Computed values

LaTiAlGe2 (I-4m2) was studied in DFT-PBEsol, where its average DOS within approximately ±0.4 eV of the Fermi level equals 0.756 states/eV per atom.

Within DFT-r2SCAN, substitutional nitrogen on the selenium site (NSe) in Ga1 La5 Se4 (I4/m) (1 out of 12) is found to have an a of 9.683 Å, a lattice constant c of 6.086 Å, an average nearest-neighbor distance at the 6-coordinate dopant site of 2.789 Å and a volumetric strain based on volume per atom of -2.358 %.

Within DFT-PBEsol, Pt substituting for Cu in TiCo4Cu (F-43m) (1 in 4) is found to have an average DOS within approximately ±0.4 eV of the Fermi level of 1.240 states/eV per atom, a spin polarization near the Fermi level of -54.93 % and a highest spin moment of any atom of 1.257 Bohr magnetons.

Substitutional cadmium on the tin site (CdSn) (5-fold site) in Ag4 Ba2 In1 Sn3 (C222) (1 out of 9) was studied in DFT-PBEsol, where its substitution energy equals 0.64 eV.

A neutral V vacancy (next to 8 V) in V3Mo (Fm-3m) (32-atom cell, V-rich) was studied in DFT (LDA) (remark: doubtful: it includes the strain energy of another functional's geometry), where its ΔEf equals 3.14 eV.

Within DFT-HSE06, the (010) As1 Cd1 Ge1 P1 surface (Cc) (film 8.2 angstroms in thickness) is found to have a calculated minimum direct band gap of 1.467 eV.

Within DFT-PBEsol, Nb4 Ti4 Zn1 (I4/mmm) is found to have a V/N of 16.5 Å³ per atom.

Co2Ni3 (I4/mmm) was studied in DFT-PBEsol, where its average DOS within approximately ±0.2 eV of the Fermi level equals 1.022 states/eV per atom, its spin polarization near the Fermi level equals -69.52 % and its highest spin moment of any atom equals 1.721 Bohr magnetons.

Within DFT-r2SCAN, substitutional gold on the copper site (AuCu) (site 5 of 5) in Ag1 Cu7 (P2/m) (1 out of 28) is found to have an a of 4.491 Å, a b lattice parameter of 2.616 Å, a lattice constant c of 8.610 Å, an average nearest-neighbor distance at the 12-coordinate dopant site of 2.661 Å and a volumetric strain based on volume per atom of 1.728 %.

the (001) clinopyroxene manganese metagermanate surface (film 10.3 angstroms in thickness) was studied in DFT (LDA) (remark: not the ground state; doubtful: it includes the strain energy of another functional's geometry), where its surface energy equals 1.28 J m⁻².

A neutral Rb vacancy (13-fold site) in Rb5RhSeO2 (P4/mmm) (36-atom cell, from the pure elements) was studied in BLYP (remark: doubtful: it includes the strain energy of another functional's geometry), where its ΔEf equals 1.28 eV.

Within r2SCAN+SOC, substitutional tantalum on the hafnium site (TaHf) (next to 6 C) in C4 Hf4 N1 Nb1 (R-3m) (1 out of 16) is found to have an average DOS within approximately ±0.4 eV of the Fermi level of 0.226 states/eV per atom.

Within r2SCAN+SOC, a neutral vacancy on the zinc sublattice (VZn) (site 4 of 7) in Ca1 Pd1 Zn11 (P-1) (26-atom supercell, referenced to the pure elements) (remark: doubtful: it includes the strain energy of another functional's geometry) is found to have a ΔEf of 0.79 eV.

Within SCAN, a two-dimensional (2D) nanosheet of Re1 S1 Se3 W1 is found to have an average DOS within approximately ±0.4 eV of the Fermi level of 0.388 states/eV per atom.

Within DFT-r2SCAN, Al2 Mo1 Ti2 (P-1) is found to have an a of 2.834 Å, a b lattice parameter of 4.429 Å, a lattice constant c of 6.827 Å, a ρ of 5.133 g/cm3, an average nearest-neighbor distance of 2.632 Å and a mean nearest-neighbour (NN) distance of titanium for a coordination number of 14 of 2.928 Å.

Within DFT-PBEsol, the (110) Au1 Ga1 Zr1 surface (Pnma) (film 6.9 angstroms in thickness) is found to have a surface energy of 1.86 J m⁻².